First-principles data

HSE06 gives a neutral O vacancy (site 1 of 4) in Na2SVO4F3 [P-1] (44-atom cell) a calculated gap between filled and empty levels of 3.176 eV, a net spin moment of the cell of 8 μB and a largest spin moment on one atom of 1.639 μB.

PBEsol predicts that the hafnium zirconium iron selenide Hf₃Zr₃FeSe₂ [P31m, trigonal] has an energy of formation of -0.7 eV/atom.

SevenNet-l3i5 (machine-learned potential) gives a neutral tellurium-site vacancy in zirconium iridium telluride Zr₆IrTe₂ [P31m, trigonal] (supercell size: 27 atoms, reference: pure elements) a defect formation energy of 2.8 eV.

r2SCAN gives a neutral potassium interstitial in Rb₂KTeH [P4/mmm, tetragonal] (supercell size: 40 atoms, reference: pure elements) (remark: doubtful) a defect formation energy of 2.7 eV.

PBEsol+DMFT predicts that epsilon-Ni₃N has a largest lasting moment of a d shell in the paramagnet of 0.095 μB and a largest instantaneous moment of a d shell of 1.072 μB.

r2SCAN+SOC gives gallium on the copper site in L12-ordered Au₃Cu (12.5% Ga doping) a density of states within about 0.4 eV of the Fermi level of 0.301 states/eV per atom.

vdW-DF3-opt1 gives intermetallic La₂Sr₂Zn [Fmmm, orthorhombic] a calculated band gap of 0.0 eV.

LDA gives Pb₄SnS₄Se [C2/m, monoclinic] a calculated gap between filled and empty levels of 0.144 eV.